{"compound": "α-cristobalite SiO2(101) slab bearing 4.9 single silanols (≡Si-OH) per square nanometer of surface", "system": "band of the bend of OH bonded to Hf (mixed with the torsion of OH bonded to Si; one mode per cell) at the reacting site after the step O-HfCl2(OH)* + H2O → O-HfCl(OH)2* + HCl (earlier: HfCl4 binds at O-H and loses Cl as HCl, then H2O replaces the grafted group's Cl with OH, releasing HCl), computational cell 1.6 nm² in area", "method": "r2SCAN+rVV10", "remark": "the product may have lower forms; less sure, as it couples to atoms that were held", "weight of the assigned motion in the band [%]": 55}